Simulation summary

Task: estimate the binary-encounter-Bethe (BEB) theory on Hartree-Fock orbitals with an ωB97M-V threshold result for gaseous PtF5 (name: platinum pentafluoride) (remark: not checked against measurements; its ionization threshold is unsure; Hartree-Fock's electronic state may differ from DFT's).
Answer: maximum total electron-impact ionization cross section 8.52 Å² and electron ionization (EI) cross-section peak energy 126 eV

Q: What does binary-encounter-Bethe (BEB) theory on Hartree-Fock orbitals with an ωB97M-V threshold give for gaseous W(NH3) (name: amminetungsten) (remark: not checked against measurements; Hartree-Fock's electronic state may differ from DFT's)?
A: The maximum total electron-impact ionization cross section is 10.5 Å² and the electron ionization (EI) cross-section peak energy is 53 eV.

Q: What does binary-encounter-Bethe (BEB) theory on Hartree-Fock orbitals with an ωB97M-V threshold give for gaseous CrF5 (name: chromium pentafluoride) (remark: not checked against measurements; Hartree-Fock's electronic state may differ from DFT's)?
A: The maximum total electron-impact ionization cross section is 7.37 Å² and the electron ionization (EI) cross-section peak energy is 131 eV.

Task: estimate the binary-encounter-Bethe (BEB) theory on Hartree-Fock orbitals with an ωB97M-V threshold result for gaseous La(OMe)3 (name: trimethoxolanthanum) (remark: not checked against measurements; Hartree-Fock's electronic state may differ from DFT's).
Answer: maximum total electron-impact ionization cross section 18.5 Å² and electron ionization (EI) cross-section peak energy 82 eV

Q: What does binary-encounter-Bethe (BEB) theory on Hartree-Fock orbitals with an ωB97M-V threshold give for gaseous ZrCl2(OMe)2 (name: dichlorodimethoxozirconium) (remark: not checked against measurements; Hartree-Fock's electronic state may differ from DFT's)?
A: The maximum total electron-impact ionization cross section is 18.2 Å² and the electron ionization (EI) cross-section peak energy is 80 eV.

Q: What does binary-encounter-Bethe (BEB) theory on Hartree-Fock orbitals with an ωB97M-V threshold give for gaseous TiH2F2 (name: difluorodihydridotitanium) (remark: not checked against measurements; Hartree-Fock's electronic state may differ from DFT's)?
A: The maximum total electron-impact ionization cross section is 5.65 Å² and the electron ionization (EI) cross-section peak energy is 100 eV.

Task: estimate the binary-encounter-Bethe (BEB) theory on Hartree-Fock orbitals with an ωB97M-V threshold result for gaseous Hf(NH2)2(NMe2) (name: diamido(dimethylamido)hafnium) (remark: not checked against measurements; Hartree-Fock's electronic state may differ from DFT's).
Answer: maximum total electron-impact ionization cross section 18.0 Å² and electron ionization (EI) cross-section peak energy 72 eV

Task: estimate the binary-encounter-Bethe (BEB) theory on Hartree-Fock orbitals with an ωB97M-V threshold result for gaseous TiClI (name: chloroiodotitanium) (remark: not checked against measurements; Hartree-Fock's electronic state may differ from DFT's; may be too high, from the shift of the highest orbital).
Answer: maximum total electron-impact ionization cross section 13.7 Å² and electron ionization (EI) cross-section peak energy 55 eV

Task: estimate the binary-encounter-Bethe (BEB) theory on Hartree-Fock orbitals with an ωB97M-V threshold result for gaseous Sc(SH) (name: (sulfanyl)scandium) (remark: not checked against measurements; Hartree-Fock's electronic state may differ from DFT's; a ground state's spin is unsure; spin-contaminated).
Answer: maximum total electron-impact ionization cross section 9.20 Å² and electron ionization (EI) cross-section peak energy 52 eV

Task: estimate the binary-encounter-Bethe (BEB) theory on Hartree-Fock orbitals with an ωB97M-V threshold result for gaseous Ge(hmds) (name: (bis(trimethylsilyl)amido)germanium) (remark: not checked against measurements).
Answer: maximum total electron-impact ionization cross section 29.1 Å² and electron ionization (EI) cross-section peak energy 68 eV

Task: estimate the binary-encounter-Bethe (BEB) theory on Hartree-Fock orbitals with an ωB97M-V threshold result for gaseous InCl2(OSiH3) (name: dichloro(siloxo)indium) (remark: not checked against measurements).
Answer: maximum total electron-impact ionization cross section 14.7 Å² and electron ionization (EI) cross-section peak energy 76 eV

Q: What does binary-encounter-Bethe (BEB) theory on Hartree-Fock orbitals with an ωB97M-V threshold give for gaseous AlH2I (name: dihydridoiodoaluminium) (remark: not checked against measurements)?
A: The maximum total electron-impact ionization cross section is 9.31 Å² and the electron ionization (EI) cross-section peak energy is 53 eV.

Task: estimate the binary-encounter-Bethe (BEB) theory on Hartree-Fock orbitals with an ωB97M-V threshold result for gaseous In(OH2) (name: aquaindium) (remark: not checked against measurements).
Answer: maximum total electron-impact ionization cross section 8.08 Å² and electron ionization (EI) cross-section peak energy 57 eV

Task: estimate the binary-encounter-Bethe (BEB) theory on Hartree-Fock orbitals with an ωB97M-V threshold result for gaseous AsH2(SiMe3) (name: (trimethylsilyl)arsine) (remark: not checked against measurements).
Answer: maximum total electron-impact ionization cross section 16.8 Å² and electron ionization (EI) cross-section peak energy 66 eV

Q: What does binary-encounter-Bethe (BEB) theory on Hartree-Fock orbitals with an ωB97M-V threshold give for gaseous AlI3 (name: aluminium triiodide) (remark: not checked against measurements)?
A: The maximum total electron-impact ionization cross section is 17.9 Å² and the electron ionization (EI) cross-section peak energy is 54 eV.

Task: estimate the binary-encounter-Bethe (BEB) theory on Hartree-Fock orbitals with an ωB97M-V threshold result for gaseous SiMe2(iPr) (name: isopropyldimethylsilicon) (remark: not checked against measurements).
Answer: maximum total electron-impact ionization cross section 17.6 Å² and electron ionization (EI) cross-section peak energy 70 eV